Calculations on F on O's site next to Nb on Zr's site in monoclinic ZrO2 (space group P21/c) (charge +1, spin 1/2, on the O site with 3 Zr at a mean 2.09 Å, about C1 symmetry, nucleus: Zr with 7 O at 2.05 to 2.26 Å, 3.4 Å from the atom with the most spin) with hybrid DFT (HSE06) yield a spin-up minus spin-down electron count in the atom's Voronoi cell of 0.003 electrons, a s-orbital spin population in the atom's PAW sphere of 0.002 electrons and a d-projected spin magnetization within the atom's PAW sphere of 0.002 electrons.
Calculations on a single Sb adatom on monolayer MoTe2 with DFT (PBEsol) (remark: the same calculation in r2SCAN+rVV10 missed its lab check on barriers; the search for paths was incomplete) yield a minimum activation energy for surface diffusion by hopping of 0.179 eV.
Calculations on the reaction MoCp2Cl2* → Mo(cyclo[CCHCHCHCH])CpCl2* + H* on Mo(110) precovered with 14.3 Zn per nm² (simulation cell of 1.75 nm² in the surface plane) with optB88-vdW//rev-vdW-DF2 (remark: the same calculation in rev-vdW-DF2 missed its lab check on clean surfaces' barriers; the barrier may be too high, as the path starts above the reactants' lowest state; it binds differently on the clean surface) yield a ΔE_TS relative to the clean surface (gas-phase reference for both) of 2.15 eV.
Calculations on Mn replacing Si (MnSi) in sinoite (disilicon dinitride oxide) (charge -1, spin 2, about C1 symmetry, nucleus: Si with 1 O at 1.64 Å and 3 N at 1.68 to 1.74 Å, 3.0 Å from the atom with the most spin) with hybrid DFT (HSE06) yield a spin-up minus spin-down electron count in the atom's Voronoi cell of 0.009 electrons, a s-orbital spin population in the atom's PAW sphere of 0.002 electrons, a local p-channel spin population (PAW-sphere projection) of 0.003 electrons and a d-projected spin magnetization within the atom's PAW sphere of 0.002 electrons.
Calculations on an O atom (bonded to C and Hf, and to Ru of the surface) of intact adsorbed Hf(MeCp)2Me(OMe) on clean Ru(0001) surface (coverage = 0.63/nm2) with r2SCAN ΔSCF on r2SCAN+rVV10 geometries (remark: its lab check passed, but had no case like this; partly dissociated, with a bond stretched by over 18%; at best metastable, as a reacted form is lower) yield an E_B(O 1s) (E_F = 0, calibrated to one experimental line) of 531.74 eV.
Calculations on the band of the symmetric Si-H stretch of SiH3 bonded to Si (one mode per cell) at the reacting site after the step SiH3Cl(g) → SiH3* + Cl* (at the two atoms of one dimer (bare Si and bare Si)) on (001) face of silicon (2×1 structure, rest of the surface covered with H) (lateral cell size 2.4 nm²) with DFT (PBEsol) (remark: the product may have lower forms) yield a harmonic normal-mode frequency of 2131 cm^-1.
With r2SCAN on HSE06 geometries, we obtain for a Mg–N defect pair (MgTi–NO) in anatase titania (charge state 0, total spin 1/2, point group approx. Cs) a sum of Mg atomic spin populations of 0.00 electrons, a sum of N atomic spin populations of 0.66 electrons, a sum of O atomic spin populations of 0.35 electrons and a sum of Ti atomic spin populations of -0.02 electrons.
With r2SCAN with semicore states, we obtain for a Zn atom (bonded to 4 O at 1.94 to 2.02 Å) in amorphous Ga-Zn oxide (Ga:Zn = 1:2) (defect-free, quenched sample 6) (remark: such values missed their lab check; a learned potential made the glass) a C_Q(⁶⁷Zn) of 29.9 MHz.
Calculations on a 0°-twist heterobilayer with CdCl2 above GaSe shifted laterally from AbbA BcA to AbbA CaB stacking (stacking sequence read from the bottom up, capital letters denote anions, lattice-matched by strain) with r2SCAN+rVV10 (remark: not checked against measurements) yield a sliding activation energy out of AbbA CaB stacking of 13.33 meV per unit cell, a sliding barrier per area (out of AbbA CaB stacking) of 1.084 meV/Å² and a sliding energy barrier out of the AbbA BcA stacking of 12.39 meV per unit cell.
Calculations on Pt on Al's site in α-Al2O3 (space group R-3c) (net spin 1 μB at charge -2 and 0 μB at charge -3) with hybrid DFT (HSE06) (remark: one charge is never the lowest (negative U); such values missed their lab check) yield a Franck–Condon energy E_FC in final charge state -2, from the ground-state geometry of initial charge state -3 of 1.56 eV, a S (q = -2, from the q = -3 geometry) of 58, an effective phonon energy at charge -2, -2/-3 configuration coordinate of 22 meV, a Franck–Condon energy E_FC in final charge state -3, from the ground-state geometry of initial charge state -2 of 1.61 eV, a S (q = -3, from the q = -2 geometry) of 51 and an effective phonon energy at charge -3, -2/-3 configuration coordinate of 25 meV.
With r2SCAN on r2SCAN+rVV10 geometries, we obtain for a Ti atom (in C6H18N3Ti; bonded to 3 N, and to 2 Co of the surface) of the adsorbed product of the step Ti(NMe2)4 → Ti(NMe2)3* + NMe2* on clean Co(0001) surface (coverage = 1.19/nm2) (remark: the product may have lower forms) a Bader charge on Ti in the ground state of 1.82 e, a final-state Bader charge of Ti, including the core-hole charge of 1.44 e, a ground-state spin moment localized on Ti of -0.24 μB, a local spin moment of Ti in the presence of the core hole of -1.68 μB and a Bader electron gain ΔN of the adsorbate in response to core ionization (overestimates the transferred charge) of 1.17.
Calculations on Au_i diffusion in NbB2 (niobium diboride) (space group P6/mmm) with RPBE on r2SCAN geometries (remark: not checked against measurements; a lower path may be missing) yield a migration energy in the (001) plane of 3.80 eV, an upper bound on the 3D migration barrier of 4.49 eV, a highest saddle-point energy along the Au diffusion path relative to bulk Au of 12.57 eV and an interstitial migration energy E_m along a path that never takes a substitutional site of 0.07 eV.